First-principles data

At the HSE06 level, a V_O–2H complex near the o-Hf₀.₅Zr₀.₅O₂(100)/a-SiO₂ interface (1.8 Å into the orthorhombic Hf0.5Zr0.5O2 from interface 1) (remark: one site in one model; this method missed its lab check) shows a (0/-1) charge transition level above the VBM of orthorhombic Hf₀.₅Zr₀.₅O₂ of 5.13 eV, a (0/-2) charge transition level above the VBM of orthorhombic Hf₀.₅Zr₀.₅O₂ of 5.13 eV and a (-1/-2) charge transition level above the VBM of orthorhombic Hf₀.₅Zr₀.₅O₂ of 5.13 eV.

According to HISS, an O vacancy with 2 La in place of Hf and Zr beside it near the interface of orthorhombic Hf0.5Zr0.5O2(100) on amorphous Al2O3 (0.0 Å into the amorphous Al2O3 from interface 1) (remark: one site in one model; the same calculation in HSE06 missed its lab check) has a (0/-1) charge transition level above the VBM of orthorhombic Hf₀.₅Zr₀.₅O₂ of 5.62 eV and a (-1/-2) charge transition level above the VBM of orthorhombic Hf₀.₅Zr₀.₅O₂ of 5.90 eV.